Task: estimate the r²SCAN+rVV10 result for LiSrGdSe₃ [C2/m].
Answer: absolute value of the nuclear quadrupole coupling constant of strontium 21.7 MHz, highest Sr NQR frequency 3.60 MHz, zz component of the Gd electric-field-gradient tensor in its principal axis system -1.23 ×10²¹ V/m², EFG asymmetry parameter η at the Gd site 0.60, absolute value of the nuclear quadrupole coupling constant of gadolinium 37.8 MHz and highest Gd NQR frequency 20.0 MHz

Task: estimate the r²SCAN result for FrCuCoS2 [I-4m2].
Answer: absolute value of the nuclear quadrupole coupling constant of sulfur 3.71 MHz and highest S NQR frequency 2.09 MHz